DFT results

Compound  Symmetry  Case  Functional  Remark  Result
hydroxylated wz-ZnO(0001) (5.6 μ-OH nm⁻²)  -  C atom (in C2H5S; bonded to 2 H, C and S) of reacted EtSH (split into C2H5S (on Zn) and H (on O)), surface coverage 0.92 nm⁻²  PBEsol ΔSCF on r²SCAN+rVV10 geometries  its lab check passed, but had no case like this; the slab has an unscreened polarization field; the slab's own field lowers the top's lines by roughly 0.2 eV against the substrate's; other products may be lower  E_B(C 1s) (adsorbate-free surface E_vac = 0, calibrated to one experimental line) 288.87 eV
bare Cu(111)  -  reaction HfCl4 → HfCl3* + Cl* at a full inhibitor layer of benzotriazole (bound by benzotriazole → C6H4N3* + ½ H2; 4.7 per nm²), less one molecule per cell,, 1.48 nm² cell  rev-vdW-DF2//r²SCAN+rVV10  not checked against measurements; the inhibitors move aside, over an unknown barrier  TS energy relative to separated reactants 0.15 eV; activation energy from the adsorbed state 1.23 eV; increase in TS energy caused by the inhibitor, relative to the uninhibited surface, each at its best site 0.79 eV; ΔE, separated reactants → adsorbed products -0.01 eV
gas-phase reaction Al(N(CH3)2)Br2 → Al(CH3NCH2)Br2 + H  -  -  a collision-limit estimate on ωB97M(2)//PBE0-D3(BJ) with Lindemann falloff  not checked against measurements  decadic logarithm of the maximum rate coefficient in s⁻¹ at 300 °C in 100 Pa of N2 -17.4
polar orthorhombic (Pca21) Hf0.5Zr0.5O2 with In on 12.5% of the cation sites and Nb on 12.5% of the cation sites  -  stress-free, one quasi-random Hf12Zr12In4Nb4O64 cell, single domain, axis 1 the long one and 3 along the polarization as counted from fluorite  DFT-LDA  not checked against measurements  stiffness matrix element C44 86 GPa; stiffness matrix element C55 87 GPa; stiffness matrix element C66 125 GPa
Co_Mo in free-standing monolayer 2H-MoTe2  -  -  dielectric-dependent range-separated hybrid r²SCAN  -  lowest-energy charge state for a mid-gap Fermi level 0.00 e; highest stable charge state 1 e; most negative stable charge state -1 e
cubic rhodium  Fm-3m, cubic  large island of monatomic height on the (111) surface, unreconstructed, Wulff construction at 0 K from the close-packed A (square microfacet) and B (triangular microfacet) steps and the open step along [11-2]  LDA on rescaled PBEsol geometries  the same calculation in r2SCAN+rVV10 missed its lab check  island aspect ratio (maximum width/minimum width) 1.15; fraction of the island perimeter made up of A steps 44 %; total B-step length normalized to the island perimeter 55 %; ratio of total open [11-2] step length to island perimeter, L_open/L_tot 1 %
gas-phase reaction HfCl4(NHMe2) → HfCl4 + HNMe2  -  -  a collision-limit estimate on ωB97M-V//PBE0-D3(BJ)  not checked against measurements  maximum possible log10 k∞ at 200 °C, k∞ in s⁻¹ 6.2; maximum possible log10 k∞ at 300 °C, k∞ in s⁻¹ 8.2; maximum possible log10 k∞ at 400 °C, k∞ in s⁻¹ 9.7
rutile-structured TiO2  -  (100) film strained 50% of the way to the lattice of RuO2, space group Pnn2  GGA-PBEsol  not checked against measurements  frequency of the lowest optical mode at Γ in the 24-atom cell without LO-TO splitting 54 cm⁻¹; max. optical phonon freq. at Γ (24-atom cell, no NAC) 805 cm⁻¹
a-InGaZnO4 (low density, 4.75 g/cc)  -  Ga atom (bonded to 4 O; 3.88 Å from the defect) at an O vacancy holding one H (charge +1; as H on metal; the missing O was bonded to 2 In and 1 Ga; nearest metals Ga at 1.7 Å, In at 2.0 Å, In at 2.4 Å, Ga at 3.3 Å and Zn at 3.8 Å)  r²SCAN  not checked against measurements; a learned potential made the glass; without the cell's charged background, about 0.2 eV higher per unit of positive charge; with the core hole its sign may differ  initial-state gallium 1s core-electron binding energy minus its mean value in the film without defects 0.15 eV; initial-state Ga 1s core-level shift (CLS) from the same atom's binding energy in the pristine structure 0.12 eV
OH-terminated amorphous Al2O3 (7.2 OH nm⁻²)  -  reaction InMe3 → InMe2* + Me* (InMe3 = trimethylindium), in-plane cell area 1.11 nm²  HSE06-D3(BJ)//r²SCAN+rVV10  r2SCAN+rVV10 missed its lab check on barriers; one patch of a glass that a learned potential made; the slab has a lower form  TS energy relative to separated reactants -0.93 eV
monoclinic HZO  Pc, monoclinic  Ge_Hf, polar orthorhombic phase, Hf and Zr in alternate (001) planes, charge +1, spin 1/2, about C1 symmetry, nucleus: Hf with 7 O at 2.09 to 2.25 Å, 3.7 Å from the atom with the most spin  PBEsol on HSE06 geometries  the isotropic part lacks core polarization  isotropic hyperfine coupling constant of ¹⁷⁷Hf -9.25 MHz; b(¹⁷⁷Hf) in A∥ = a + 2b 0.12 MHz
free-standing rutile (P42/mnm) TiO2(001) slab with 10 cation layers  -  4 adsorbed HCl per face in a 2×2 cell (84 Å²)  one-shot HSE06 on r²SCAN+rVV10 orbitals and geometries  not checked against measurements; sensitive to the arrangement of H; one-shot gaps come out too wide in this compound; the k-mesh can miss a band edge  depth of the bulk conduction band minimum below the mean vacuum level of the two faces 4.88 eV
P21/c ZrO2 co-doped with 3.12% Al and 3.12% Sc on the cation sublattice, charge-compensated by vacancies on 1.56% of O sites  -  no applied stress, one SQS realization with cell contents Zr30AlScO63  r²SCAN+rVV10  not checked against measurements  tr(ε_∞)/3 4.82
one Zn atom on substrate-free monolayer 1H-TaS2 with one vacant Ta site  -  at the top of the penetration barrier  rev-vdW-DF2  -  atom–sheet distance, measured from the sheet's mid-plane 0.84 angstrom; Bader charge on the Zn atom 0.78 e; Zn magnetic moment (Hirshfeld) 0.01 μB; net magnetic moment (spin) 0.24 μB; distance of closest approach between Zn and S atoms 2.26 angstrom; distance of closest approach between Zn and Ta atoms 3.04 angstrom
amorphous SiO2 (4.1 OH per nm²) with Ru(tmm)(CO)3 chemisorbed as O-Ru(CO)3(tmm·H)* via H transfer from O-H* to the tmm ligand  -  reaction Ru(CO)3(tmm·H)* + H2 → RuH(CO)3* + tmm·H2, 1.45 nm² supercell, gas pressure 10 Pa  transition-state theory on rev-vdW-DF2//r²SCAN+rVV10  not checked against measurements; one patch of a glass that a learned potential made; the slab has a lower form  Arrhenius activation energy E_a with the adsorbed state as initial state, T = 250 °C 1.17 eV; log10(k/s⁻¹) from the adsorbed state at 250 °C 0.6; log10(k_−1/s⁻¹) for the reverse step at 250 °C 6.1; Arrhenius activation energy for product desorption into the gas phase at 250 °C 0.36 eV; 250 °C desorption rate constant of the gaseous product, as log10(k/s⁻¹) 12.5; log10 of the reactive sticking probability at 250 °C -12.8
the gas-phase dissociative electron attachment e⁻ + SnF(OH) → Sn(OH) + F⁻  -  -  CCSD(T)//ωB97X-D3(BJ)  not checked against measurements  E_th (thermochemical, 0 K) 2.00 eV
gaseous SeOF4  -  name: tetrafluorooxoselenium  binary-encounter-Bethe (BEB) theory on Hartree-Fock orbitals with an ωB97M-V threshold  not checked against measurements  Maxwellian electron-impact ionization rate coefficient at T_e = 2 eV 1.4e-17 m³/s; Maxwellian electron-impact ionization rate coefficient at T_e = 3 eV 2.3e-16 m³/s; Maxwellian electron-impact ionization rate coefficient at T_e = 5 eV 2.8e-15 m³/s; Maxwellian electron-impact ionization rate coefficient at T_e = 10 eV 2.5e-14 m³/s
hexagonal cobalt  P63/mmc, hexagonal  under uniaxial compression along [0001], all other stress components relaxed  GGA-PBEsol  -  dilatation ΔV/V_0 at an applied compressive strain of 0.8% -0.4 %; dilatation ΔV/V_0 at an applied compressive strain of 2% -1.1 %; dilatation ΔV/V_0 at an applied compressive strain of 4% -2.1 %; dilatation ΔV/V_0 at an applied compressive strain of 6% -2.9 %; dilatation ΔV/V_0 at an applied compressive strain of 8% -3.5 %; dilatation ΔV/V_0 at an applied compressive strain of 10% -4.0 %
amorphous Si3N4 with 4.3×10¹⁴ cm⁻² NH2 and 4.3×10¹⁴ cm⁻² NH  -  PCl3 adsorbed, 1.16 nm² supercell, gas pressure 10 Pa  transition-state theory on r²SCAN+rVV10  not checked against measurements; one patch of a glass that a learned potential made; the adsorbed molecule has a nearly broken bond; the slab has a lower form  log10 of the equilibrium fractional coverage of the molecular (non-dissociated) precursor state at 250 °C, ignoring its reactions -5.1
gas-phase reaction Zr(NHtBu)(NMe2)3 → Zr(NMe2)3 + NHtBu  -  -  a collision-limit estimate on CCSD(T)//PBE0-D3(BJ)  not checked against measurements  maximum possible log10 k∞ at 200 °C, k∞ in s⁻¹ -24.5; maximum possible log10 k∞ at 300 °C, k∞ in s⁻¹ -16.7; maximum possible log10 k∞ at 400 °C, k∞ in s⁻¹ -11.2
NEt3 adsorbed on bare monoclinic WO3(001)  -  coverage 0.92 per nm², intact  ωB97M-V//r²SCAN+rVV10  -  E_ads (negative for stable adsorption) -0.92 eV
pristine monoclinic HfO2(001)  -  surface Hf atom (bonded to 6 O, and to C of the adsorbate; 0.8 Å below the adsorbate-free surface's top heavy atom) beside reacted AlMe3 (split into C2H6Al (on Hf and O) and CH3 (on Hf)), surface coverage 0.95 nm⁻²  HSE06 ΔSCF on r²SCAN+rVV10 geometries  its lab check passed, but had no case like this; the surface is metastable, as it has a lower form; other products may be lower; less sure for a transition metal in a compound  XPS chemical shift of Hf 4f7/2 from the substrate component 0.07 eV
C_Al in Al3Ti(110) (Al termination, depth 5.4 Å)  -  C shifts off the site during geometry optimization  RPBE on rescaled rev-vdW-DF2 geometries  the same calculation in rev-vdW-DF2 missed its lab check on pure metals  E_sub (C from CH4(g) − 2 H2(g), Al to Al(s)) 3.75 eV
hydroxylated monoclinic ZrO2(-111) with 4.5 bridging OH nm⁻²  -  reaction [C2H3O2]* + MoCl5 → Cl* + [C2H3O2]MoCl4* at a full inhibitor layer of acetic acid (bound by AcOH + OH* → C2H3O2* + H2O; 4.5 per nm²), less one molecule per cell,, 1.33 nm² supercell, gas pressure 10 Pa  transition-state theory on HSE06-D3(BJ)//r²SCAN+rVV10  not checked against measurements; from a constrained structure, not a true saddle; in the adsorbed product the ligand only bridges to the surface; the product can fall back, so it assumes a further step that takes 1 s; the true top may be higher; with estimated vibrations  common logarithm of the net per-site reaction rate in s⁻¹ at 250 °C, competition from other reactions ignored -2.4; common logarithm of the net per-site reaction rate in s⁻¹ at 400 °C, competition from other reactions ignored -4.9; common logarithm of the net per-site reaction rate in s⁻¹ at 550 °C, competition from other reactions ignored -6.6
a-SiBCN (8 at.% H, Si28B24N54C8H10 supercell)  -  one Ne atom, site of lowest insertion energy in one supercell, nearest atom of the unperturbed glass 3 Å from its center, tightest contact Ne–H 3.00 Å, thermal motion neglected  r²SCAN+rVV10  the glass is a bond-switching model  highest harmonic frequency of the guest (host atoms fixed) 70 cm⁻¹; rigid-host harmonic frequency ω of guest mode 2 (in descending order of frequency) 30 cm⁻¹
elementary step AlH3Cl* → AlH3* + Cl* at the Al/Ir-terminated (110) surface of IrAl  -  -  harmonic transition-state theory on rev-vdW-DF2  this method missed its lab check on barriers; a bond is so stretched that an adsorbate may be little more than its pieces  log10(k_1/s⁻¹), forward step, T = 200 °C 5.4; log10(k_1/s⁻¹), forward step, T = 300 °C 6.7; log10(k_1/s⁻¹), forward step, T = 400 °C 7.6; log10 of the site-normalized backward rate constant in s⁻¹ at unit coverages, 300 °C 9.8
WF4⁻ + S dissociation channel of electron attachment to an isolated WSF4 molecule  -  -  ωB97M-V//ωB97X-D3(BJ)  not checked against measurements  E_th (thermochemical, 0 K) 2.59 eV
*MoOBr4 → *MoBr4 + *O over Mo(111)  -  -  optB88-vdW//rev-vdW-DF2  the same calculation in rev-vdW-DF2 missed its lab check; only an estimate, as no saddle converged; a reactant or product has no intact minimum  E_TS relative to the gas-phase reactant -7.02 eV
orthorhombic K6ZnBi5  Pmmn, orthorhombic  crystal structure from r2SCAN, cell edges a, c, b in order of increasing length  HSE06 + Boltzmann transport with a constant mean free path  not checked against measurements; without dispersion, so weakly bound layers or chains may lie too far apart; its Fermi surface is small, so slight doping could change this greatly  transverse orbital magnetoresistance Δρ/ρ at Bλ = 100 T nm (averaged over three axes) 1.7 %; transverse orbital magnetoresistance Δρ/ρ at Bλ = 1000 T nm (averaged over three axes) 100 %; orbital magnetoresistance with field parallel to current (average of three axes, B times mean free path = 100 T nm) 1.3 %; orbital magnetoresistance with field parallel to current (average of three axes, B times mean free path = 1000 T nm) 47 %
gas-phase reaction SeMe(SiMe3) → SeMe + SiMe3  -  -  ωB97M-V//PBE0-D3(BJ)  -  BDE at 298 K 330.8 kJ/mol; Gibbs free energy of reaction at 298 K and 1 bar 283 kJ/mol; Gibbs free energy of reaction at 500 K and 1 bar 249 kJ/mol; Gibbs free energy of reaction at 700 K and 1 bar 216 kJ/mol
tetragonal tantalum phosphide  I41md, tetragonal  free-standing (112) slab, 0.65 nm thick,, thickness: 6 atomic layers, surfaces: nonequivalent, top termination: Ta, temperature: 300 K, current direction: [1-10]  RPBE on rescaled r²SCAN geometries  not checked against measurements; functionals differ widely on its moments  width-normalised Sharvin conductance G_Sh/W 3.24 G₀/nm; Sharvin conductance per unit cross section G_Sh/A 0.382 ×10¹⁵ S/m²; ballistic conductance per unit area normalised by its bulk value 7.17; conductivity normalised by its bulk value at the same constant τ 2.88; G↑/(G↑ + G↓) in the ballistic limit (↑ = majority spin) 49 %
initial intermediate in aqueous-phase Si–N bond breaking by OH⁻ in the Si(OH)3–NHCH3 cluster model of SiCN  -  3 further explicit waters, etchant at 1 mol/L, associative path; at this point: adduct  ωB97M-V/SMD//B3LYP-D4  -  Si–N(leaving group) Wiberg bond index 0.68; central Si atomic charge (IAO) 1.82 e; net atomic charge of the leaving N from IAO population analysis -0.84 e